DFT results

Compound & Symmetry & System & Theory & Remark & Log10 of the vacancies per host atom needed to trap half of the C (100 °C) & Log10 of the vacancies per host atom needed to trap half of the C (400 °C) & Log10 of the vacancies per host atom needed to trap half of the C (800 °C) \\
\hline
N6 Ta5 & P63/mcm, No. 193 & C at a vacancy trap on the N sublattice & r2SCAN & not checked against measurements; the real crystal is probably full of vacancies, unlike this ideal one & -72.0 & -40.1 & -25.3 \\